r2SCAN run on tetragonal Ti4VCN4 (I4/mmm) finished: maximum local magnetic moment = 0.76 μB, μ_0M_s = 0.00 T, spin polarization ratio at the Fermi energy (absolute value) = 0.00 %, min(E_non-FM) − EFM = -33.9 meV per magnetic atom
r2SCANh run on rhombohedral Ni3MnO6 (R3) finished: maximum local magnetic moment = 2.50 μB, μ_0M_s = 0.13 T, min(E_non-FM) − EFM = -58 meV per magnetic atom
r2SCAN+rVV10 run on monoclinic TiReO4 (P2/c) finished: maximum local magnetic moment = 0.73 μB, μ_0M_s = 0.00 T, min(E_non-FM) − EFM = -100 meV per magnetic atom
r2SCAN run on tetragonal ordered Sr0.5Ca0.5N2 (P4/mmm) finished: maximum local magnetic moment = 0.27 μB, μ_0M_s = 0.00 T, spin polarization ratio at the Fermi energy (absolute value) = 52 %
r2SCAN+U run on orthorhombic K2FeGeO4 (Pca21) (remark: the magnetic order is undecided) finished: maximum local magnetic moment = 3.32 μB, μ_0M_s = 0.00 T, min(E_non-FM) − EFM = 0.0 meV per magnetic atom
r2SCAN+U run on monoclinic FeGaF5 (C2/m) finished: maximum local magnetic moment = 3.40 μB, μ_0M_s = 0.00 T
r2SCAN run on hexagonal LuCoGe (P-62m) (remark: the magnetic order is undecided) finished: maximum local magnetic moment = 1.61 μB, μ_0M_s = 0.00 T, spin polarization ratio at the Fermi energy (absolute value) = 0.00 %, min(E_non-FM) − EFM = -84 meV per magnetic atom
r2SCAN run on Ni5Cu2Be5Zn2 (Pmm2) (remark: the magnetic order is undecided) finished: maximum local magnetic moment = 0.12 μB, μ_0M_s = 0.01 T, spin polarization ratio at the Fermi energy (absolute value) = 2 %, min(E_non-FM) − EFM = 0.0 meV per magnetic atom
r2SCAN run on trigonal Na2CrO2 (P-3m1) finished: maximum local magnetic moment = 2.45 μB, μ_0M_s = 0.00 T, spin polarization ratio at the Fermi energy (absolute value) = 0.00 %, min(E_non-FM) − EFM = -13 meV per magnetic atom
r2SCAN run on monoclinic PrCdZnFeO6 (P21) (remark: 4f moments left out) finished: maximum local magnetic moment = 2.40 μB, μ_0M_s = 0.00 T, min(E_non-FM) − EFM = -8.1 meV per magnetic atom
r2SCAN run on Gd3GaO6 (Cmc21) (remark: the magnetic order is undecided) finished: maximum local magnetic moment = 6.86 μB, μ_0M_s = 0.00 T, min(E_non-FM) − EFM = -3 meV per magnetic atom
r2SCAN run on tetragonal MnPtBe (I4mm) (remark: the magnetic order is undecided) finished: maximum local magnetic moment = 3.92 μB, μ_0M_s = 1.24 T, spin polarization ratio at the Fermi energy (absolute value) = 40 %, min(E_non-FM) − EFM = 0.0 meV per magnetic atom
r2SCAN+U run on orthorhombic FePt2SbO8 (Imm2) finished: maximum local magnetic moment = 3.98 μB, μ_0M_s = 0.00 T, min(E_non-FM) − EFM = -18 meV per magnetic atom
r2SCAN run on GdAuTi2O6 (Pmc21) finished: maximum local magnetic moment = 6.87 μB, μ_0M_s = 0.00 T, min(E_non-FM) − EFM = -1 meV per magnetic atom
r2SCAN+U run on tetragonal Cu3Pt2O5 (P42/m) finished: maximum local magnetic moment = 0.64 μB, μ_0M_s = 0.00 T, min(E_non-FM) − EFM = -22.1 meV per magnetic atom
r2SCAN+rVV10 run on orthorhombic TiNb5SnTe (Fmmm) (remark: the magnetic order is undecided) finished: maximum local magnetic moment = 0.19 μB, μ_0M_s = 0.00 T, spin polarization ratio at the Fermi energy (absolute value) = 0.00 %, min(E_non-FM) − EFM = -1 meV per magnetic atom
r2SCAN+U run on monoclinic AlV7O16 (C2/c) (remark: the magnetic order is undecided) finished: maximum local magnetic moment = 0.79 μB, μ_0M_s = 0.00 T, min(E_non-FM) − EFM = -1 meV per magnetic atom
r2SCAN run on hexagonal MnPtAl (P63/mmc) finished: maximum local magnetic moment = 3.96 μB, μ_0M_s = 1.05 T, spin polarization ratio at the Fermi energy (absolute value) = 1 %, min(E_non-FM) − EFM = 5 meV per magnetic atom
r2SCAN+U run on triclinic Fe5Ti2WO12 (P1) finished: maximum local magnetic moment = 3.85 μB, μ_0M_s = 0.00 T, min(E_non-FM) − EFM = -51 meV per magnetic atom
r2SCAN run on orthorhombic TaVP4 (Pmc21) (remark: the magnetic order is undecided) finished: maximum local magnetic moment = 0.92 μB, μ_0M_s = 0.13 T, spin polarization ratio at the Fermi energy (absolute value) = 26 %, min(E_non-FM) − EFM = 1 meV per magnetic atom
optB86b-vdW run on RuN2O2F4 (C2/m) finished: maximum local magnetic moment = 0.42 μB, μ_0M_s = 0.00 T
r2SCAN+U run on orthorhombic MnAlF5 (Cmcm) finished: maximum local magnetic moment = 4.19 μB, μ_0M_s = 0.00 T, min(E_non-FM) − EFM = -1 meV per magnetic atom [measured: MnAlF5 (phase not stated): ordered moment 4.05 μB (for Mn, 1.2 K)]
r2SCAN+U run on tetragonal Mn2HF3 (P42/m) finished: maximum local magnetic moment = 4.25 μB, μ_0M_s = 0.00 T, min(E_non-FM) − EFM = -37 meV per magnetic atom
r2SCAN run on tetragonal FeCoNi2 (I4/mmm) finished: maximum local magnetic moment = 3.01 μB, μ_0M_s = 1.60 T, spin polarization ratio at the Fermi energy (absolute value) = 53 %, min(E_non-FM) − EFM = 122 meV per magnetic atom
r2SCAN+D3 run on trigonal RhPt2 (P-3m1) (remark: the magnetic order is undecided) finished: maximum local magnetic moment = 1.03 μB, μ_0M_s = 0.00 T, spin polarization ratio at the Fermi energy (absolute value) = 0.00 %, min(E_non-FM) − EFM = -4 meV per magnetic atom
r2SCAN run on rhombohedral Co5Be3GeSi (R3m) (remark: the magnetic order is undecided) finished: maximum local magnetic moment = 0.47 μB, μ_0M_s = 0.00 T, spin polarization ratio at the Fermi energy (absolute value) = 0.00 %, min(E_non-FM) − EFM = -2 meV per magnetic atom
HSE06 run on rhombohedral Ni12O13 (R-3) (remark: the magnetic order is undecided) finished: maximum local magnetic moment = 1.66 μB, μ_0M_s = 0.00 T, min(E_non-FM) − EFM = -38 meV per magnetic atom
r2SCAN run on tetragonal V7Fe17Ga4Al4 (P4/mmm) (remark: the magnetic order is undecided) finished: maximum local magnetic moment = 2.72 μB, μ_0M_s = 0.35 T, spin polarization ratio at the Fermi energy (absolute value) = 25 %, min(E_non-FM) − EFM = 0.0 meV per magnetic atom
r2SCAN run on tetragonal Fe3Co2Ir3 (P4/mmm) finished: maximum local magnetic moment = 3.08 μB, μ_0M_s = 1.52 T, spin polarization ratio at the Fermi energy (absolute value) = 27 %, min(E_non-FM) − EFM = 8 meV per magnetic atom
r2SCAN run on Ta2VMoC4 (P63/mmc) finished: maximum local magnetic moment = 0.69 μB, μ_0M_s = 0.00 T, spin polarization ratio at the Fermi energy (absolute value) = 0.00 %, min(E_non-FM) − EFM = -32 meV per magnetic atom
r2SCAN run on orthorhombic CaMnSiS4 (Ama2) finished: maximum local magnetic moment = 4.20 μB, μ_0M_s = 0.00 T, min(E_non-FM) − EFM = -26 meV per magnetic atom
r2SCAN+U run on monoclinic Cs3NiO3 (P21/c) (remark: the magnetic order is undecided) finished: maximum local magnetic moment = 1.84 μB, μ_0M_s = 0.21 T, min(E_non-FM) − EFM = 0.0 meV per magnetic atom